Sn2SSe3 in P-1 by vdW-DF2 (remark: doubtful) => electron effective mass 0.34 mₑ
Pb3S2Se in C2/c by LDA (remark: doubtful: the gap is so narrow that the bands may be inverted) => electron effective mass 0.11 mₑ
hexagonal La2O3, under +3% shear between [1-100] and [0001] by r2SCAN+SOC (remark: doubtful) => electron effective mass 1.33 mₑ
Hf2ZrNi4Sb4 in I-42m by HSE (remark: doubtful: the k-points may have missed a band edge, or a crossing of bands) => electron effective mass 0.88 mₑ
Pb2B2SiO7 in P-421m by GGA-PBEsol => electron effective mass 1.07 mₑ
Bi3SbSeTe5 in R3m, ε_biax = +3% in the (0001) plane, all other strains zero by rev-vdW-DF2 (remark: doubtful: the gap is so narrow that the bands may be inverted) => electron effective mass 0.10 mₑ
KMgBiI6 in P312, at 3 GPa by BLYP => electron effective mass 0.73 mₑ
CdSiP2 chalcopyrite, -2.4% [110] uniaxial strain, lateral dimensions fixed by r²SCAN => electron effective mass 0.33 mₑ
Ba3GeTe4 in P4/mmm by LDA => electron effective mass 0.19 mₑ
ZnTiF6 in Fm-3m by GGA-PBEsol (remark: doubtful) => electron effective mass 6.58 mₑ
C6H4N2Se in P21/c, P = 3 GPa by SOGGA11 (remark: doubtful) => electron effective mass 3.90 mₑ
Cs2NbO3F in I4mm by GGA-PBEsol (remark: doubtful) => electron effective mass 0.43 mₑ
BaSc4O7 in Pmmn by GGA-PBEsol => electron effective mass 0.53 mₑ
MgInH5 in Immm by GGA-PBEsol => electron effective mass 0.36 mₑ
SiS2 in I4/mcm, at the lattice parameters of SiSe2 by TASK => electron effective mass 0.93 mₑ
CdHgSi2P4 in I-4, at the lattice parameters of MgHgSi2P4 by GGA-PBEsol => electron effective mass 0.31 mₑ